Calculated properties

Q: What does PBEsol give for a neutral Ca antisite on the Pt site (Ca_Pt) in CaMg2Pt in Pnma (32-atom cell, μi = μi(pure element))?
A: The E_f is 4.02 eV.

Q: What does HSE06 give for a neutral H monovacancy (V_H) (site 1 of 2) in Rb2SiH5F in I4mm (36-atom cell, μi = μi(pure element)) (remark: doubtful: it includes the strain energy of another functional's geometry)?
A: The E_f is 1.50 eV.

Q: What does HISS give for a La2Y2Ge2O(100) slab in I4/mmm (9.1 Å thick layer) (remark: doubtful: it includes the strain energy of another functional's geometry)?
A: The surface energy is 1.05 J/m².

Task: estimate the MACE-MPA-0 (machine-learned potential) result for Mg2SnZnO4 in Pm.
Answer: GH 20.82 GPa, modulus of elasticity (Hill average) 57.04 GPa and Poisson's ratio (Voigt–Reuss–Hill average) 0.370

Task: estimate the CHGNet 0.3.0 (machine-learned potential) result for SmCsSe2 in R-3m.
Answer: volume 34.7 Å³/atom

Q: What does r2SCAN+SOC give for La5NS4 in I4/mmm (remark: doubtful: it includes the strain energy of another functional's geometry)?
A: The formation energy from the elements is -2.22 eV/atom.

Task: estimate the HSE06 result for the (100) surface of SrAc2S2H4 in I4/mmm (4.2 Å film).
Answer: calculated smallest direct gap 3.109 eV

Task: estimate the LDA result for a neutral Cu antisite on the In site (Cu_In) in Au4Cu3In in C2/m (simulation box of 32 atoms).
Answer: D(E) averaged from about 0.4 eV below to about 0.4 eV above EF 0.316 states/eV per atom

Task: estimate the PBEsol result for Hf5Ru4Ni in P4/mmm.
Answer: calculated VBM–CBM gap 0.00 eV

Q: What does r2SCAN+SOC give for a neutral Ga antisite on the Au site (Ga_Au) in Y3Au2Ga in P4/mmm (24-atom cell, μi = μi(pure element)) (remark: doubtful: it includes the strain energy of another functional's geometry)?
A: The E_f is 0.63 eV.

Task: estimate the WC result for YZn2O6 in P-31m.
Answer: D(E) averaged from about 0.4 eV below to about 0.4 eV above EF 1.192 states/eV per atom

Task: estimate the HSE06 result for a CuHg2InSe4(010) slab in Cm (10.5 Å thick layer).
Answer: IP 5.54 eV

Task: estimate the HSE06 result for ScNiPt3Au in R3m.
Answer: D(E) averaged from about 0.4 eV below to about 0.4 eV above EF 0.427 states/eV per atom

Task: estimate the BLYP result for an IrCo4Ag3(11-20) slab in P3m1 (4.0 Å thick layer) (remark: doubtful).
Answer: spin polarization around the Fermi energy -50.13 %

Task: estimate the TASK result for neutral interstitial Ag (Ag_i) in RuAgF6 in R-3 (simulation box of 32 atoms).
Answer: total spin moment ms of the cell 11 μB and highest spin magnetic moment among all atomic sites 2.091 μB

Task: estimate the r2SCAN+D3(BJ) result for an isolated sheet of NpOI in P4/nmm (2L).
Answer: cleavage energy Ecl 0.34 J/m²

Task: estimate the EV93 result for CoCuSnBi in P3m1.
Answer: D(E) averaged from about 0.4 eV below to about 0.4 eV above EF 0.637 states/eV per atom

Q: What does r2SCAN give for a neutral Fe monovacancy (V_Fe) (site 2 of 4) in MnFe15 in Pm-3m (simulation box of 32 atoms)?
A: The mean radial displacement of the defect's first coordination shell (positive outward) is -0.148 Å and the max. displacement of host atoms is 0.148 Å.

Q: What does HSE06+D3 give for a sheet of HfZr2TiS8 in P2 (1 layer)?
A: The calculated smallest direct gap is 1.659 eV.

Q: What does r2SCAN give for the (100) surface of BaAuSn in Imm2 (4.9 Å film)?
A: The ⟨dNN⟩ is 2.922 Å, the slab thickness d between the centres of the outermost atoms is 3.082 Å and the separation of the closest pair of atoms is 2.762 Å.

Task: estimate the rVV10 result for an isolated sheet of Ta7Se12 in C2/m (2L).
Answer: cleavage energy Ecl 0.50 J/m²

Task: estimate the MACE-MPA-0 (machine-learned potential) result for a neutral Zr vacancy (site 5 of 5) in HfZr12Al3 in P4/mmm (32-atom cell, from the pure elements).
Answer: E_f 2.23 eV

Q: What does HSE06 give for a neutral Al vacancy (next to 8 Al, 1 Ca and 5 Ni) in CaNi5Al7 in Imm2 (26-atom cell)?
A: The D(E) averaged from about 0.4 eV below to about 0.4 eV above EF is 0.343 states/eV per atom.

Task: estimate the PET-MAD-S 1.6 (machine-learned potential) result for a neutral As monovacancy (V_As) (site 1 of 3) in Ga5AlAs6 in P31m (36-atom cell, μi = μi(pure element)).
Answer: E_f 3.77 eV